When a neutral Sn vacancy in orthorhombic Sn4AuRb3 in Pmmn is calculated with r²SCAN+rVV10, the vacancy-induced change in total magnetic moment is 0.00 Bohr magnetons.
When a neutral Ge vacancy in tetragonal BeTl2GeTe4 in I-42m is calculated with r²SCAN+rVV10, the vacancy-induced change in total magnetic moment is 0.00 Bohr magnetons.
We ran r²SCAN on a neutral Pt vacancy in orthorhombic Zn2PtCa3 in Pnma and found that its vacancy-induced change in total magnetic moment is 0.00 Bohr magnetons.
When a neutral Te vacancy in monoclinic Hg2MgTe3 in Cc is calculated with r²SCAN+rVV10, the vacancy-induced change in total magnetic moment is 0.00 Bohr magnetons.
When a neutral Cr vacancy in cubic Rh17Cr12 in I-43m is calculated with r²SCAN, the vacancy-induced change in total magnetic moment is 1.56 Bohr magnetons.
We ran r²SCAN+U on a neutral Cr vacancy in trirutile Cr2TeO6 and found that its vacancy-induced change in total magnetic moment is 0.00 Bohr magnetons.
We ran r²SCAN on a neutral Ge vacancy in tetragonal Ca2Ge7O16 in P-4b2 and found that its vacancy-induced change in total magnetic moment is 0.00 Bohr magnetons.
We ran r²SCAN+rVV10 on a neutral Zn vacancy in BaZnS2 in Pnma and found that its vacancy-induced change in total magnetic moment is 0.00 Bohr magnetons.
We ran r²SCAN+U on a neutral Mn vacancy in MnH2P2O7 in C2/c and found that its vacancy-induced change in total magnetic moment is 3.89 Bohr magnetons.
We ran r²SCAN on a neutral Sc vacancy in cubic RhMgSc4 in F-43m and found that its vacancy-induced change in total magnetic moment is -4.67 Bohr magnetons.
We ran r²SCAN on a neutral Pd vacancy in monoclinic Tl3PdSr2 in Cm and found that its vacancy-induced change in total magnetic moment is 0.00 Bohr magnetons.
We ran r²SCAN on a neutral O vacancy in c-In2O3 and found that its vacancy-induced change in total magnetic moment is 0.00 Bohr magnetons.
We ran r²SCAN on a neutral Ni vacancy in tetragonal Ni4Ti4Si7 in I4/mmm and found that its vacancy-induced change in total magnetic moment is 0.00 Bohr magnetons.
We ran DFT-LDA on a neutral Ca vacancy in monoclinic GaPt2Ca2 in C2/c and found that its vacancy-induced change in total magnetic moment is 0.00 Bohr magnetons.
When a neutral In vacancy in AgCuIn2Sn2S8 in Imm2 is calculated with r²SCAN, the vacancy-induced change in total magnetic moment is 1 Bohr magnetons.
We ran r²SCAN on a neutral N vacancy in orthorhombic Tl3La7N2 in Cmmm and found that its vacancy-induced change in total magnetic moment is 0.00 Bohr magnetons.
We ran r²SCAN on a neutral Te vacancy in LiBiGe3Te5 in Cm and found that its vacancy-induced change in total magnetic moment is 0.00 Bohr magnetons.
We ran r²SCAN on a neutral C vacancy in monoclinic ordered Ta0.5Nb2.5C2 in C2/m and found that its vacancy-induced change in total magnetic moment is 0.00 Bohr magnetons.
We ran r²SCAN+rVV10 on a neutral Cu vacancy in CuMgInTe3 in Cm and found that its vacancy-induced change in total magnetic moment is 0.00 Bohr magnetons.
When a neutral Mn vacancy in tetragonal Pt2MnSc in I4/mmm is calculated with r²SCAN, the vacancy-induced change in total magnetic moment is -4.99 Bohr magnetons.
We ran r²SCANh on a neutral S vacancy in CdSc2S4 in Fd-3m and found that its vacancy-induced change in total magnetic moment is 0.00 Bohr magnetons.
When a neutral As vacancy in TlHgAs3S6 in P21/c is calculated with r²SCAN+rVV10, the vacancy-induced change in total magnetic moment is 1 Bohr magnetons.
When a neutral O vacancy in rhombohedral InY3O6 in R-3 is calculated with HSE, the vacancy-induced change in total magnetic moment is 0.00 Bohr magnetons.
When a neutral N vacancy in Li2TiN2 in P-3m1 is calculated with r²SCAN, the vacancy-induced change in total magnetic moment is 0.00 Bohr magnetons.
When a neutral Cd vacancy in HgCd2Te2Se in I-4m2 is calculated with r²SCAN+rVV10, the vacancy-induced change in total magnetic moment is 0.00 Bohr magnetons.
We ran r²SCAN on a neutral N vacancy in orthorhombic PtHf3N in Cmcm and found that its vacancy-induced change in total magnetic moment is 0.00 Bohr magnetons.
We ran r²SCAN+rVV10 on a neutral Sb vacancy in SnSb2Te3 in P-3m1 and found that its vacancy-induced change in total magnetic moment is 0.00 Bohr magnetons.
When a neutral O vacancy in orthorhombic Ni5GeO10B2 in Pnma is calculated with r²SCAN+U, the vacancy-induced change in total magnetic moment is 0.00 Bohr magnetons.
When a neutral La vacancy in tetragonal Au2LaSi2 in I4/mmm is calculated with r²SCAN, the vacancy-induced change in total magnetic moment is 0.00 Bohr magnetons.
When a neutral Ni vacancy in orthorhombic NiMgSiO4 in Imma is calculated with r²SCAN+U, the vacancy-induced change in total magnetic moment is 0.49 Bohr magnetons.
When a neutral Zr vacancy in half-Heusler ZrNiSn in F-43m is calculated with r²SCAN, the vacancy-induced change in total magnetic moment is 2 Bohr magnetons.
We ran r²SCAN+rVV10 on a neutral Te vacancy in rhombohedral GeSb2Te4 in R3m and found that its vacancy-induced change in total magnetic moment is 0.00 Bohr magnetons.